{"formula": "Be3ReO2(OH)N2", "sg": "Pm", "case": "gap: HSE06, wavelength: 589, thickness: 500", "xc": "r2SCAN+rVV10 with independent particles and HSE06's gap, at long wavelengths", "long-wavelength refractive index (IPA)": 2.42, "Δn(ω→0) in the IPA": 0.347}
{"formula": "BiIn2SbS6", "sg": "Pmn21", "xc": "r2SCAN+rVV10", "K0 [GPa]": 38}
{"formula": "Sc4ON3", "sg": "Pm-3m", "xc": "r2SCAN", "K0 [GPa]": 211}
{"formula": "ZrIrPt2", "sg": "P4/mmm", "case": "(2 2 1) slab", "xc": "r2SCAN", "WF [eV]": 4.59}
{"formula": "Mg12Zn3InSe16", "sg": "R3m", "xc": "r2SCAN", "magnetic moment [μB per atom]": 0.00}
{"formula": "ScZr3C3N", "sg": "R3m", "xc": "r2SCAN", "shear elastic modulus [GPa]": 163, "modulus of elasticity [GPa]": 392}
{"formula": "Cu3RuO6", "sg": "R-3", "case": "(12-32) slab", "xc": "r2SCAN", "DFT-r2SCAN adsorption energy of atomic hydrogen [eV]": -1.88, "r²SCAN adsorption energy of CH3 [eV]": -0.43, "r²SCAN adsorption energy difference ΔE_H − ΔE_CH3 [eV]": -1.45}
{"formula": "ordered Hf0.5Zr0.5O2", "sg": "P21/c", "xc": "r2SCAN", "shear elastic modulus [GPa]": 100, "modulus of elasticity [GPa]": 260}
{"formula": "ReO2", "sg": "Pbcn", "xc": "r2SCAN", "density [g/cm^3]": 11.60, "energy above the convex hull of competing phases [meV per atom]": -76, "cohesive energy per atom [eV/atom]": 5.98, "observed": "density 11.4 g/cm³ (orthorhombic, high-temperature form)"}
{"formula": "Li2SrB14", "sg": "P4/mbm", "xc": "HSE06", "computed Eg^dir [eV]": 0.42, "computed band gap with SOC [eV]": 0.42}
{"formula": "Pd3S", "sg": "Cmcm", "xc": "r2SCAN-L", "magnetic moment [μB per atom]": 0.00}
{"formula": "Mg2Hg7Se2S7", "sg": "Imm2", "xc": "r2SCAN+rVV10", "magnetic moment [μB per atom]": 0.00}
{"formula": "OsBe4Ge", "sg": "F-43m", "xc": "r2SCAN", "K0 [GPa]": 189}
{"formula": "PdPtSi2", "sg": "P21/m", "case": "(0 1 1) slab", "xc": "r2SCAN", "remark": "on (011), next to Si", "energy of dissociatively adsorbed H2 with adjacent fragments, using the r²SCAN functional [eV]": -1.53}
{"formula": "LaCu3Se3", "sg": "Pnma", "xc": "HSE06+D3", "magnetic moment [μB per atom]": 0.00}
{"formula": "CaTa2O4", "sg": "Pbcm", "case": "(0 0 1) slab", "xc": "r2SCAN", "IP [eV]": 2.41}
{"formula": "LiAuIn2", "sg": "Fm-3m", "case": "(2 1 1) slab", "xc": "r2SCAN+rVV10", "WF [eV]": 3.70}
{"formula": "kesterite-type Cu2ZnSnS4", "xc": "HSE06", "lowest antisite pair formation energy [eV]": 0.28}
{"formula": "Co4Ge5", "sg": "P-4c2", "xc": "r2SCAN", "density [g/cm^3]": 8.05, "energy above the convex hull of competing phases [meV per atom]": 73, "cohesive energy per atom [eV/atom]": 4.28, "DOS(EF) [per eV per atom]": 0.06}
{"formula": "pyrochlore Tm2Pt2O7", "case": "(2 1 1) slab", "xc": "r2SCAN+rVV10", "remark": "a learned potential puts a cut that couldn't be used 0.56 J/m² lower; 4f levels left out", "electron affinity χ from a semilocal functional [eV]": 3.48, "semilocal ionization energy [eV]": 5.46}
{"formula": "ordered HfGa0.5Al0.5", "sg": "Amm2", "xc": "r2SCAN", "magnetic moment [μB per atom]": 0.00}
{"formula": "CaMo3Se4", "sg": "P-1", "xc": "r2SCAN", "V/N [Å3/atom]": 22.8}
{"formula": "LiBiO3", "sg": "R-3", "xc": "r2SCAN", "magnetic moment [μB per atom]": 0.00}
{"formula": "Heusler HoPd2Pb", "case": "(1 1 0) slab", "xc": "RPBE", "adsorption energy of atomic carbon at the GGA-RPBE level [eV]": 3.04, "CH3 adsorption energy (RPBE) [eV]": 0.96, "ΔE_C* − ΔE_CH3* from RPBE [eV]": 2.08}
{"formula": "SrB2O4", "sg": "Pbcn", "case": "N substituting for O (N_O)", "xc": "r2SCAN, against HSE06's band edges", "donor level below the CBM [eV]": 6.12, "acceptor ionisation energy (EA − EV) [eV]": 3.02, "depth of the deepest N level [eV]": 3.02}
{"formula": "Ni8IrAl8Si2", "sg": "R3m", "xc": "r2SCAN", "V/N [Å3/atom]": 12.3}
{"formula": "Re4CN", "sg": "P-6m2", "xc": "PBEsol", "K0 [GPa]": 429}
{"formula": "α-VTeO4", "sg": "P21/c", "xc": "r2SCAN+U+rVV10", "density [g/cm^3]": 5.19, "energy above the convex hull of competing phases [meV per atom]": 15}
{"formula": "Lu2HfN3", "sg": "P-3m1", "xc": "r2SCAN", "enthalpy of formation [eV/atom]": -2.05}
{"formula": "InGaTa4Te4", "sg": "C2/m", "xc": "r2SCAN", "density [g/cm^3]": 8.89, "energy above the convex hull of competing phases [meV per atom]": 25, "cohesive energy per atom [eV/atom]": 4.99, "DOS(EF) [per eV per atom]": 0.23}
{"formula": "Ta3Au2C2", "sg": "R-3m", "xc": "r2SCAN", "K0 [GPa]": 221}
{"formula": "AcOBr", "sg": "P4/nmm", "xc": "r2SCAN+rVV10", "K0 [GPa]": 63}